First-principles data

compound  symmetry  system  functional  remark  result  observed
MoNbSSe3  P3m1, trigonal  -  rVV10  -  volume 21.4 Å³ per atom  -
SnPb4SeTe4  C2/m  +2% uniaxial strain along [001], other dimensions held  SG4  -  energy relative to the unstrained cell 2.548 meV/atom; uniaxial stress, positive in tension 1.300 GPa  -
NiSrSi2  R-3m, rhombohedral  -  DFT-LDA  -  density of states within about 0.2 eV of the Fermi level 0.326 states/eV per atom; mean Fermi velocity 6.215 10⁵ m/s; Drude plasma energy (mean over directions) 4.517 eV; Drude plasma energy (in the basal plane) 4.962 eV; Drude plasma energy (along c) 3.459 eV; resistivity times mean free path, ρλ (mean over directions) 17.18 10⁻¹⁶ Ω m²  -
zirconium monocarbide  P6/mmm, hexagonal  -  LAK  doubtful: it includes the strain energy of another functional's geometry  formation energy -0.15 eV per atom  ZrC (NaCl type, Fm-3m): formation enthalpy -44 kcal/mol (298 K)